Relaxed structures from a DFT study of the reaction O-Nb(OEt)4* + H2O → O-Nb(OH)(OEt)3* + EtOH (co-reactant's ligand exchange; following O-H* + Nb(OEt)5 → O-Nb(OEt)4* + EtOH; the grafted Nb is bonded to one O and one OH of the surface) on α-cristobalite SiO2(101) with 4.9 single silanols per nm²

They can include metastable forms, forms that only their symmetry keeps from distorting, and reference structures, such as a clean host or a free molecule. Many lattices were held, and may come from another functional. Learned potentials proposed many of the starting structures, and made any amorphous part.

A slab (8 C, 35 H, 1 Nb, 68 O and 32 Si atoms), relaxed in r2SCAN+rVV10 with the first 40 atoms held:
144
Lattice="12.8567 0 0 -2.0524 12.6918 0 0 0 25" pbc="T T F"
H 7.08 2.814 6
H 3.353 5.987 6
H -0.375 9.16 6
H 8.755 12.333 6
H 1.73 0.184 6.474
H 10.859 3.357 6.474
H 7.132 6.53 6.474
H 3.405 9.703 6.474
O 5.86 1.102 7.332
O 2.133 4.275 7.332
O 11.262 7.448 7.332
O 7.535 10.621 7.332
Si 6.589 2.542 7.355
Si 2.862 5.715 7.355
Si -0.866 8.888 7.355
Si 8.264 12.061 7.355
Si 2.254 0.295 7.843
O 9.267 0.518 7.774
Si 11.383 3.467 7.843
O 5.539 3.691 7.774
Si 7.656 6.64 7.843
O 1.812 6.864 7.774
Si 3.929 9.813 7.843
O 10.941 10.037 7.774
O 0 2.816 7.898
O 9.129 5.989 7.898
O 5.402 9.162 7.898
O 1.675 12.335 7.898
Si 5.232 0.017 8.345
O 2.383 1.84 8.29
Si 1.505 3.19 8.345
O 11.512 5.013 8.29
Si 10.634 6.363 8.345
O 7.785 8.186 8.29
Si 6.907 9.536 8.345
O 4.058 11.358 8.29
O 7.806 2.577 8.414
O 4.078 5.75 8.414
O 0.351 8.923 8.414
O 9.481 12.096 8.414
Si 1.648 8.064 8.845
Si 10.783 11.239 8.85
Si 9.107 1.718 8.855
O 10.407 2.675 8.866
Si 5.377 4.894 8.857
O 6.683 5.845 8.865
O 2.953 9.018 8.868
O -0.774 12.197 8.864
O 5.247 0.671 9.82
O 1.534 3.842 9.817
O 10.625 6.991 9.835
O 6.944 10.169 9.828
O 1.419 7.456 10.322
O 10.611 10.659 10.347
O 8.931 1.133 10.355
O 5.175 4.353 10.368
O 0.06 2.182 11.215
O 5.497 8.475 11.221
O 1.743 11.702 11.227
Si 4.576 0.428 11.264
Si 0.851 3.596 11.251
O 9.196 5.345 11.306
Si 9.978 6.766 11.296
Si 6.279 9.891 11.266
O 3.579 1.643 11.618
O -0.17 4.802 11.579
O 5.238 11.091 11.591
O 8.974 7.981 11.654
Si 1.923 7.675 11.841
Si 9.405 1.341 11.892
Si 5.643 4.554 11.908
Si -1.754 10.89 11.873
O 3.39 7.039 12.046
O 7.106 3.913 12.134
O -0.293 10.261 12.138
O 10.884 0.757 12.161
O 2.07 9.243 12.182
O -1.629 12.462 12.228
O 9.474 2.903 12.281
O 5.768 6.109 12.334
O 5.769 0.431 12.366
Si 12.437 1.138 12.366
O 1.999 3.611 12.387
Si 8.648 4.287 12.413
O 11.158 6.784 12.404
Si 4.912 7.482 12.374
O 7.422 9.932 12.409
Si 1.268 10.635 12.361
Si -0.383 5.911 12.742
Si 5.018 12.245 12.695
O 8.366 0.506 12.826
Si 3.322 2.76 12.772
O 0.886 6.914 12.825
Si 8.783 9.128 12.792
O 10.032 10.151 12.829
O 4.593 3.762 12.853
O -0.157 1.818 13.827
O 5.104 8.222 13.8
O 1.615 11.263 13.798
O 8.801 4.912 13.904
H 0.77 1.81 14.121
O 4.68 11.474 14.131
O 2.953 2.071 14.187
H 9.699 5.098 14.21
O -0.684 5.178 14.164
H 5.133 10.62 14.221
H -0.391 4.263 14.259
O 8.675 8.516 14.287
H 4.342 8.644 14.289
H 6.437 2.409 14.4
H 7.972 7.879 14.446
H 3.6 1.437 14.588
H 2.715 7.408 14.915
H -0.646 9.59 14.914
H 1.339 8.467 15.217
O 3.2 9.39 15.154
H 7.446 1.239 15.276
O 4.78 0.553 15.397
C 6.71 2.037 15.391
H -0.391 12.015 15.401
C 2.378 8.268 15.507
Nb 2.644 11.296 15.479
H 10.768 10.19 15.727
H 7.18 2.857 15.94
C -1.02 9.999 15.856
C 5.492 1.546 16.14
H 6.473 11.787 16.135
C -0.305 11.282 16.213
H 4.792 2.371 16.32
O 1.084 11.043 16.468
H -0.894 9.252 16.643
H 5.198 9.718 16.801
O 3.912 11.298 16.892
C 2.472 7.952 16.984
H 5.775 1.113 17.107
H -0.718 11.725 17.126
H 1.846 7.086 17.219
C 6.302 11.546 17.186
H 3.503 7.718 17.263
C 5.08 10.663 17.353
H 2.128 8.798 17.585
H 7.189 11.033 17.568
H 6.178 12.481 17.737
H 4.929 10.411 18.411

A slab (8 C, 35 H, 1 Nb, 68 O and 32 Si atoms), relaxed in r2SCAN+rVV10 with the first 40 atoms held:
144
Lattice="12.8567 0 0 -2.0524 12.6918 0 0 0 25" pbc="T T F"
H 7.08 2.814 6
H 3.353 5.987 6
H -0.375 9.16 6
H 8.755 12.333 6
H 1.73 0.184 6.474
H 10.859 3.357 6.474
H 7.132 6.53 6.474
H 3.405 9.703 6.474
O 5.86 1.102 7.332
O 2.133 4.275 7.332
O 11.262 7.448 7.332
O 7.535 10.621 7.332
Si 6.589 2.542 7.355
Si 2.862 5.715 7.355
Si -0.866 8.888 7.355
Si 8.264 12.061 7.355
Si 2.254 0.295 7.843
O 9.267 0.518 7.774
Si 11.383 3.467 7.843
O 5.539 3.691 7.774
Si 7.656 6.64 7.843
O 1.812 6.864 7.774
Si 3.929 9.813 7.843
O 10.941 10.037 7.774
O 0 2.816 7.898
O 9.129 5.989 7.898
O 5.402 9.162 7.898
O 1.675 12.335 7.898
Si 5.232 0.017 8.345
O 2.383 1.84 8.29
Si 1.505 3.19 8.345
O 11.512 5.013 8.29
Si 10.634 6.363 8.345
O 7.785 8.186 8.29
Si 6.907 9.536 8.345
O 4.058 11.358 8.29
O 7.806 2.577 8.414
O 4.078 5.75 8.414
O 0.351 8.923 8.414
O 9.481 12.096 8.414
Si 9.105 1.717 8.859
O 10.407 2.675 8.867
Si 5.378 4.893 8.855
O 6.682 5.847 8.866
Si 1.652 8.067 8.851
O 2.956 9.02 8.865
Si 10.783 11.237 8.857
O -0.776 12.197 8.864
O 5.222 0.67 9.819
O 1.513 3.849 9.811
O 10.645 6.991 9.832
O 6.941 10.191 9.816
O 1.458 7.493 10.348
O 8.919 1.147 10.366
O 5.179 4.339 10.362
O 10.611 10.657 10.357
O 0.031 2.193 11.221
Si 0.817 3.613 11.24
O 5.463 8.512 11.187
Si 6.245 9.932 11.238
Si 4.54 0.453 11.266
O 9.177 5.337 11.262
Si 9.964 6.757 11.27
O 1.699 11.732 11.257
O -0.211 4.822 11.55
O 3.554 1.686 11.598
O 8.947 7.973 11.591
O 5.202 11.123 11.557
Si 9.363 1.343 11.915
Si 5.62 4.556 11.906
Si 1.908 7.734 11.885
Si 11.065 10.887 11.9
O 10.846 0.78 12.196
O 7.09 3.948 12.176
O 3.385 7.133 12.156
O -0.327 10.296 12.21
O -1.7 12.461 12.247
O 9.434 2.907 12.313
O 5.752 6.124 12.285
O 2.021 9.295 12.257
O 5.746 0.472 12.352
Si 12.403 1.158 12.382
O 1.969 3.663 12.366
Si 8.64 4.309 12.405
O 11.114 6.787 12.412
Si 4.934 7.511 12.356
O 7.39 9.96 12.381
Si 1.231 10.702 12.437
Si -0.411 5.92 12.726
Si 8.72 9.103 12.733
Si 4.964 12.247 12.697
O 8.323 0.5 12.841
Si 3.278 2.79 12.763
O 0.856 6.923 12.816
O 9.985 10.104 12.829
O 4.558 3.789 12.852
O -0.164 1.855 13.829
O 5.192 8.265 13.788
O 1.579 11.379 13.841
O 8.881 5.006 13.863
H 0.769 1.832 14.111
O -0.722 5.163 14.137
H 6.107 8.224 14.11
H 4.825 10.475 14.072
O 4.583 11.419 14.084
O 2.873 2.099 14.159
H -0.378 4.265 14.238
H 9.793 4.97 14.186
O 8.361 8.38 14.153
H 8.711 7.491 14.294
H 6.482 2.431 14.376
H 3.546 1.473 14.585
H 2.671 7.674 14.693
H -0.799 11.886 14.841
H 0.334 8.552 15.055
O 4.67 0.713 15.325
H 7.342 1.252 15.387
C 6.655 2.102 15.404
O 2.767 9.54 15.517
C 2.384 8.192 15.615
Nb 2.593 11.419 15.561
H 7.136 2.921 15.947
H 0.598 7.026 15.914
C 0.894 8.077 15.866
C -1.141 11.838 15.878
H 10.835 12.479 15.978
C 5.35 1.722 16.071
H 4.687 2.595 16.129
H -1.431 10.808 16.102
H 5.374 9.338 16.314
H 5.992 11.783 16.276
H 2.957 7.73 16.431
H 2.29 0.652 16.593
O 1.107 11.487 16.701
H 0.625 8.568 16.804
O 4.02 11.615 16.798
C -0.047 12.306 16.814
H 5.528 1.358 17.089
C 5.373 11.361 17.08
C 5.639 9.875 17.229
H 6.698 9.704 17.441
H -0.374 12.258 17.859
H 5.045 9.458 18.045
H 5.628 11.892 18.006

A slab (8 C, 35 H, 1 Nb, 68 O and 32 Si atoms), relaxed in r2SCAN+rVV10 with the first 40 atoms held:
144
Lattice="12.8567 0 0 -2.0524 12.6918 0 0 0 25" pbc="T T F"
H 7.08 2.814 6
H 3.353 5.987 6
H -0.375 9.16 6
H 8.755 12.333 6
H 1.73 0.184 6.474
H 10.859 3.357 6.474
H 7.132 6.53 6.474
H 3.405 9.703 6.474
O 5.86 1.102 7.332
O 2.133 4.275 7.332
O 11.262 7.448 7.332
O 7.535 10.621 7.332
Si 6.589 2.542 7.355
Si 2.862 5.715 7.355
Si -0.866 8.888 7.355
Si 8.264 12.061 7.355
Si 2.254 0.295 7.843
O 9.267 0.518 7.774
Si 11.383 3.467 7.843
O 5.539 3.691 7.774
Si 7.656 6.64 7.843
O 1.812 6.864 7.774
Si 3.929 9.813 7.843
O 10.941 10.037 7.774
O 0 2.816 7.898
O 9.129 5.989 7.898
O 5.402 9.162 7.898
O 1.675 12.335 7.898
Si 5.232 0.017 8.345
O 2.383 1.84 8.29
Si 1.505 3.19 8.345
O 11.512 5.013 8.29
Si 10.634 6.363 8.345
O 7.785 8.186 8.29
Si 6.907 9.536 8.345
O 4.058 11.358 8.29
O 7.806 2.577 8.414
O 4.078 5.75 8.414
O 0.351 8.923 8.414
O 9.481 12.096 8.414
Si 1.652 8.066 8.85
Si 9.106 1.718 8.859
O 10.407 2.676 8.867
Si 5.377 4.893 8.856
O 6.682 5.847 8.865
O 2.955 9.021 8.865
Si 10.784 11.237 8.858
O -0.776 12.198 8.864
O 5.218 0.665 9.82
O 1.509 3.856 9.808
O 10.644 6.996 9.83
O 6.94 10.193 9.816
O 1.458 7.483 10.343
O 8.922 1.147 10.366
O 5.18 4.341 10.363
O 10.622 10.655 10.359
O 0.036 2.203 11.225
Si 0.814 3.626 11.237
O 5.453 8.524 11.188
Si 6.241 9.939 11.238
Si 4.543 0.471 11.274
O 9.169 5.348 11.258
Si 9.958 6.767 11.267
O 1.689 11.759 11.3
O -0.218 4.832 11.548
O 3.565 1.714 11.592
O 8.945 7.985 11.586
O 5.202 11.136 11.556
Si 9.369 1.352 11.913
Si 5.622 4.567 11.906
Si 1.908 7.735 11.878
Si 11.069 10.891 11.904
O 10.851 0.79 12.197
O 7.089 3.956 12.179
O 3.382 7.13 12.153
O 2.028 9.301 12.222
O -0.326 10.302 12.233
O -1.696 12.468 12.239
O 9.436 2.918 12.303
O 5.757 6.136 12.277
O 5.755 0.491 12.351
Si 12.409 1.165 12.383
O 1.97 3.689 12.359
Si 8.64 4.318 12.403
O 11.105 6.796 12.411
Si 4.93 7.518 12.354
O 7.385 9.966 12.383
Si 1.236 10.698 12.456
Si -0.417 5.932 12.723
Si 8.717 9.111 12.732
Si 4.97 12.26 12.695
O 8.331 0.509 12.841
Si 3.275 2.814 12.757
O 0.847 6.936 12.81
O 9.981 10.115 12.828
O 4.557 3.81 12.859
O -0.155 1.853 13.833
O 5.18 8.268 13.788
O 8.887 5.011 13.861
O 1.594 11.32 13.887
H 0.78 1.841 14.108
O 2.857 2.114 14.146
O -0.729 5.182 14.137
H 6.091 8.226 14.119
H 4.807 10.489 14.076
O 4.591 11.44 14.086
H 9.802 4.978 14.179
O 8.364 8.385 14.151
H 6.528 2.425 14.292
H -0.363 4.295 14.257
H 8.716 7.498 14.291
H 3.538 1.496 14.571
H 2.708 7.713 14.761
H 1.198 8.65 14.813
H -0.759 11.865 14.828
O 4.687 0.763 15.282
C 6.684 2.138 15.334
H 7.365 1.284 15.364
C 2.115 8.406 15.369
O 2.867 9.58 15.572
Nb 2.63 11.475 15.587
H 7.163 2.976 15.85
C -1.108 11.794 15.86
C 5.366 1.797 15.996
H 4.711 2.678 16.009
H 10.839 12.393 15.957
H -1.351 10.75 16.074
H 6.031 11.863 16.236
H 5.434 9.415 16.311
H 1.167 6.87 16.536
H 2.253 0.662 16.591
C 1.764 7.772 16.7
O 1.142 11.534 16.722
O 4.07 11.681 16.794
C -0.047 12.306 16.812
H 5.525 1.475 17.032
C 5.433 11.444 17.056
H 2.67 7.498 17.246
C 5.712 9.962 17.214
H 1.185 8.468 17.313
H 6.775 9.803 17.412
H -0.388 12.249 17.852
H 5.133 9.549 18.043
H 5.697 11.989 17.972

A slab (8 C, 35 H, 1 Nb, 68 O and 32 Si atoms), relaxed in r2SCAN+rVV10 with the first 40 atoms held:
144
Lattice="12.8567 0 0 -2.0524 12.6918 0 0 0 25" pbc="T T F"
H 7.08 2.814 6
H 3.353 5.987 6
H -0.375 9.16 6
H 8.755 12.333 6
H 1.73 0.184 6.474
H 10.859 3.357 6.474
H 7.132 6.53 6.474
H 3.405 9.703 6.474
O 5.86 1.102 7.332
O 2.133 4.275 7.332
O 11.262 7.448 7.332
O 7.535 10.621 7.332
Si 6.589 2.542 7.355
Si 2.862 5.715 7.355
Si -0.866 8.888 7.355
Si 8.264 12.061 7.355
Si 2.254 0.294 7.843
O 9.266 0.518 7.774
Si 11.383 3.467 7.843
O 5.539 3.691 7.774
Si 7.656 6.64 7.843
O 1.812 6.864 7.774
Si 3.929 9.813 7.843
O 10.942 10.037 7.774
O 0 2.816 7.898
O 9.129 5.989 7.898
O 5.402 9.162 7.898
O 1.675 12.335 7.898
Si 5.232 0.017 8.345
O 2.383 1.84 8.29
Si 1.505 3.19 8.345
O 11.512 5.013 8.29
Si 10.634 6.363 8.345
O 7.785 8.186 8.29
Si 6.907 9.536 8.345
O 4.058 11.358 8.29
O 7.806 2.577 8.414
O 4.078 5.75 8.414
O 0.351 8.923 8.414
O 9.48 12.096 8.414
Si 1.651 8.064 8.846
Si 10.782 11.24 8.85
Si 9.107 1.718 8.856
O 10.408 2.676 8.865
Si 5.377 4.892 8.854
O 6.681 5.847 8.866
O 2.952 9.022 8.869
O -0.771 12.194 8.868
O 5.232 0.691 9.804
O 1.553 3.841 9.82
O 10.633 6.996 9.833
O 6.917 10.158 9.832
O 1.438 7.472 10.333
O 8.941 1.136 10.355
O 5.177 4.32 10.352
O 10.606 10.671 10.354
O 0.105 2.17 11.215
Si 4.624 0.466 11.273
Si 0.884 3.59 11.26
O 9.192 5.379 11.32
Si 9.993 6.786 11.3
O 5.475 8.547 11.339
Si 6.28 9.952 11.3
O 1.846 11.703 11.297
O 3.574 1.634 11.632
O -0.143 4.792 11.589
O 5.278 11.181 11.607
O 9.008 8.015 11.653
Si 9.438 1.367 11.884
Si 5.674 4.527 11.881
Si 1.956 7.66 11.852
Si -1.749 10.892 11.876
O 10.914 0.759 12.134
O 7.134 3.875 12.097
O 3.421 7.031 12.059
O -0.271 10.265 12.104
O 9.543 2.938 12.234
O 2.096 9.231 12.226
O 5.839 0.542 12.324
O 5.815 6.091 12.26
Si 1.283 10.611 12.336
O -1.604 12.456 12.255
Si 12.459 1.138 12.365
O 2.021 3.599 12.409
Si 8.665 4.286 12.4
O 11.186 6.788 12.396
Si 4.949 7.446 12.413
O 7.47 9.994 12.392
Si -0.364 5.907 12.746
Si 5.059 12.319 12.742
Si 3.353 2.757 12.791
O 4.624 3.76 12.847
O 0.911 6.907 12.832
Si 8.793 9.152 12.797
O 8.41 0.586 12.858
O 10.08 10.134 12.858
O -0.157 1.828 13.827
O 1.55 11.256 13.835
O 8.77 4.867 13.911
O 5.166 7.976 13.925
H 0.764 1.832 14.134
O 4.698 11.623 14.146
O 3.024 2.072 14.218
H 9.643 5.124 14.231
O -0.663 5.183 14.171
H -0.406 4.256 14.253
O 8.62 8.521 14.277
H 4.568 8.641 14.328
H 6.109 2.086 14.352
H 7.771 8.1 14.455
H 0.884 11.071 14.512
H 3.71 1.504 14.662
H 2.245 7.83 14.845
H -0.409 12.534 15.219
O 3.322 9.513 15.328
O 5.009 0.691 15.403
C 6.038 1.692 15.373
H 7.007 1.238 15.617
Nb 3.375 11.442 15.568
C 2.467 8.448 15.723
H 6.475 11.224 16.028
H 4.751 3.258 16.109
H 1.523 8.878 16.086
H -0.939 11.127 16.184
C -0.562 12.154 16.235
C 5.717 2.804 16.347
H 6.485 3.58 16.285
H 4.067 7.195 16.438
O 1.714 11.368 16.531
H 0.713 0.08 16.692
C 3.128 7.619 16.804
O 4.652 11.548 16.925
C 5.992 11.058 16.999
C 0.717 12.228 17.047
H 3.164 0.561 17.052
H 2.47 6.797 17.101
H 5.945 9.976 17.173
H 5.684 2.422 17.372
H 3.336 8.234 17.683
H 8.835 0.144 17.92
C 6.733 11.761 18.111
H 0.53 11.928 18.085
H 7.753 11.374 18.177
H 6.236 11.601 19.07

A slab (8 C, 35 H, 1 Nb, 68 O and 32 Si atoms), relaxed in r2SCAN+rVV10 with the first 40 atoms held:
144
Lattice="12.8567 0 0 -2.0524 12.6918 0 0 0 27.5" pbc="T T F"
H 7.08 2.814 6
H 3.353 5.987 6
H -0.375 9.16 6
H 8.755 12.333 6
H 1.73 0.184 6.474
H 10.859 3.357 6.474
H 7.132 6.53 6.474
H 3.405 9.703 6.474
O 5.86 1.102 7.332
O 2.133 4.275 7.332
O 11.262 7.448 7.332
O 7.535 10.621 7.332
Si 6.589 2.542 7.355
Si 2.862 5.715 7.355
Si -0.866 8.888 7.355
Si 8.264 12.061 7.355
Si 2.254 0.295 7.843
O 9.267 0.518 7.773
Si 11.383 3.467 7.843
O 5.539 3.691 7.773
Si 7.656 6.64 7.843
O 1.812 6.864 7.773
Si 3.929 9.813 7.843
O 10.941 10.037 7.773
O 0 2.816 7.898
O 9.129 5.989 7.898
O 5.402 9.162 7.898
O 1.675 12.335 7.898
Si 5.232 0.017 8.345
O 2.383 1.84 8.29
Si 1.505 3.19 8.345
O 11.512 5.013 8.29
Si 10.634 6.363 8.345
O 7.785 8.186 8.29
Si 6.907 9.536 8.345
O 4.058 11.358 8.29
O 7.806 2.577 8.414
O 4.078 5.75 8.414
O 0.351 8.923 8.414
O 9.481 12.096 8.414
Si 1.648 8.063 8.845
Si 10.783 11.24 8.85
Si 9.107 1.719 8.854
O 10.408 2.676 8.866
Si 5.377 4.895 8.857
O 6.684 5.845 8.865
O 2.953 9.018 8.868
O -0.774 12.197 8.864
O 5.249 0.67 9.821
O 1.532 3.839 9.819
O 10.628 6.989 9.836
O 6.943 10.166 9.829
O 1.421 7.453 10.321
O 10.61 10.66 10.347
O 8.932 1.132 10.354
O 5.172 4.355 10.368
O 0.063 2.176 11.221
O 5.502 8.468 11.226
O 1.744 11.7 11.226
Si 4.578 0.424 11.265
Si 0.852 3.591 11.254
O 9.2 5.34 11.303
Si 9.98 6.761 11.296
Si 6.281 9.885 11.269
O 3.582 1.639 11.622
O -0.171 4.795 11.586
O 5.237 11.082 11.597
O 8.975 7.976 11.651
Si 1.926 7.671 11.839
Si 9.405 1.337 11.892
Si 5.644 4.551 11.908
Si -1.752 10.885 11.873
O 3.393 7.034 12.047
O 7.107 3.907 12.125
O -0.291 10.255 12.133
O 10.884 0.752 12.164
O 2.074 9.239 12.179
O -1.629 12.455 12.235
O 9.475 2.898 12.283
O 5.77 6.103 12.342
O 5.769 0.423 12.369
Si 12.438 1.132 12.371
O 2.001 3.607 12.389
Si 8.648 4.283 12.409
O 11.158 6.78 12.405
Si 4.913 7.476 12.379
O 7.425 9.928 12.41
Si 1.269 10.63 12.357
Si -0.382 5.909 12.746
Si 5.019 12.239 12.699
O 8.366 0.501 12.825
Si 3.325 2.757 12.775
O 0.887 6.913 12.823
Si 8.785 9.122 12.79
O 10.036 10.141 12.829
O 4.596 3.758 12.855
O -0.159 1.811 13.833
O 5.101 8.217 13.804
O 1.61 11.255 13.796
O 8.794 4.909 13.9
H 0.768 1.806 14.126
O 4.682 11.473 14.138
O 2.957 2.069 14.191
H 9.689 5.105 14.208
O -0.677 5.183 14.173
H 5.139 10.621 14.231
H -0.391 4.266 14.266
O 8.677 8.504 14.282
H 4.337 8.64 14.292
H 6.423 2.395 14.392
H 7.96 7.881 14.443
H 3.603 1.432 14.591
H 2.694 7.404 14.892
H -0.657 9.592 14.901
H 1.326 8.471 15.203
O 3.193 9.381 15.152
H 7.444 1.227 15.258
O 4.775 0.541 15.402
C 6.707 2.024 15.379
H -0.4 12.014 15.404
C 2.362 8.261 15.493
Nb 2.633 11.285 15.481
H 10.756 10.19 15.712
C -1.033 9.996 15.844
H 7.182 2.845 15.923
C 5.497 1.53 16.141
C -0.317 11.275 16.211
H 6.454 11.776 16.201
H 4.8 2.355 16.332
O 1.071 11.032 16.466
H -0.911 9.242 16.626
H 5.174 9.699 16.831
O 3.887 11.28 16.905
C 2.45 7.927 16.966
H 5.79 1.093 17.103
H -0.73 11.712 17.126
H 1.819 7.061 17.188
H 3.479 7.683 17.244
C 6.266 11.528 17.248
C 5.044 10.641 17.386
H 2.109 8.767 17.577
H 7.147 11.014 17.642
H 6.131 12.459 17.802
H 4.872 10.383 18.439

A slab (8 C, 37 H, 1 Nb, 69 O and 32 Si atoms), relaxed in r2SCAN+rVV10 with the first 40 atoms held:
147
Lattice="12.8567 0 0 -2.0524 12.6918 0 0 0 27.5" pbc="T T F"
H 7.08 2.814 6
H 3.353 5.987 6
H -0.375 9.16 6
H 8.755 12.333 6
H 1.73 0.184 6.474
H 10.859 3.357 6.474
H 7.132 6.53 6.474
H 3.405 9.703 6.474
O 5.86 1.102 7.332
O 2.133 4.275 7.332
O 11.262 7.448 7.332
O 7.535 10.621 7.332
Si 6.589 2.542 7.355
Si 2.862 5.715 7.355
Si -0.866 8.888 7.355
Si 8.264 12.061 7.355
Si 2.254 0.295 7.843
O 9.267 0.518 7.773
Si 11.383 3.467 7.843
O 5.539 3.691 7.773
Si 7.656 6.64 7.843
O 1.812 6.864 7.773
Si 3.929 9.813 7.843
O 10.941 10.037 7.773
O 0 2.816 7.898
O 9.129 5.989 7.898
O 5.402 9.162 7.898
O 1.675 12.335 7.898
Si 5.232 0.017 8.345
O 2.383 1.84 8.29
Si 1.505 3.19 8.345
O 11.512 5.013 8.29
Si 10.634 6.363 8.345
O 7.785 8.186 8.29
Si 6.907 9.536 8.345
O 4.058 11.358 8.29
O 7.806 2.577 8.414
O 4.078 5.75 8.414
O 0.351 8.923 8.414
O 9.481 12.096 8.414
Si 9.101 1.717 8.848
Si 5.381 4.893 8.846
O 10.41 2.668 8.869
O 6.681 5.852 8.866
Si 1.652 8.064 8.854
O 2.953 9.022 8.867
Si 10.78 11.243 8.851
O -0.77 12.192 8.87
O 5.239 0.642 9.828
O 1.56 3.799 9.84
O 10.654 6.999 9.829
O 6.923 10.195 9.818
O 8.866 1.124 10.331
O 5.206 4.299 10.335
O 1.474 7.472 10.349
O 10.568 10.718 10.368
O 5.503 8.523 11.246
Si 4.648 0.402 11.307
O 0.164 2.092 11.261
Si 0.932 3.523 11.296
O 9.299 5.292 11.284
Si 10.044 6.728 11.298
Si 6.301 9.935 11.28
O 1.85 11.659 11.358
O -0.114 4.704 11.637
O 3.614 1.594 11.66
O 9.012 7.91 11.675
O 5.284 11.115 11.69
Si 9.433 1.294 11.835
Si 5.748 4.505 11.846
O 10.907 0.63 11.924
Si 1.993 7.643 11.876
Si -1.747 10.833 11.886
O -0.269 10.217 12.014
O 7.207 3.853 12.051
O 3.476 7.031 12.076
O 9.602 2.851 12.226
O 5.881 6.072 12.214
Si 12.395 1.07 12.345
Si 5.022 7.427 12.34
O 2.095 9.198 12.293
O 5.863 0.501 12.364
O 2.081 3.546 12.437
Si 8.747 4.219 12.372
O 11.247 6.748 12.381
O 7.496 9.928 12.365
Si 1.262 10.58 12.423
O -1.639 12.384 12.415
Si 3.445 2.746 12.791
O 4.7 3.762 12.821
Si -0.318 5.854 12.761
O 0.973 6.829 12.836
Si 8.797 9.068 12.792
Si 5.073 12.28 12.803
O 8.449 0.524 12.856
O 10.099 10.031 12.856
O 12.449 1.833 13.787
O 5.349 7.994 13.837
O 8.866 4.817 13.874
O 1.376 11.151 13.908
H 5.122 8.911 14.035
H 9.753 5.011 14.203
O -0.645 5.153 14.195
O 4.755 11.606 14.238
H -0.687 12.507 14.156
O 3.27 2.096 14.265
H -0.387 4.226 14.277
O 8.58 8.466 14.278
H 7.728 8.035 14.423
H -0.064 1.335 14.541
H 3.95 1.409 14.613
H 2.141 1.054 14.686
H -1.063 8.12 14.672
H 3.348 9.418 14.744
H 3.967 12.002 14.68
O 1.634 0.241 14.991
H 5.927 2.602 15.14
O 4.612 0.274 15.415
H 7.14 1.326 15.36
H 1.483 7.943 15.417
H 3.016 7.065 15.508
H 10.574 10.147 15.45
C 11.454 8.197 15.709
H 10.488 7.696 15.782
C 3.208 9.175 15.804
C 6.358 1.902 15.861
C 2.437 7.883 15.945
Nb 1.174 11.448 15.852
O -0.309 10.317 15.955
C -1.544 9.653 16.092
H 4.192 9.11 16.282
H -0.682 7.689 16.354
O 2.519 10.268 16.4
C 5.294 0.997 16.451
H 6.829 2.487 16.655
H 4.561 1.589 17.015
H 2.244 7.655 16.996
H 10.983 9.76 17.134
H 5.737 0.277 17.152
H -1.89 12.52 17.337
H 1.972 1.558 17.366
O 0.801 12.4 17.44
C 2.019 0.679 18.026
C 0.631 0.126 18.277
H 0.004 0.883 18.756
H -1.372 11.945 18.932
H 2.488 0.998 18.965
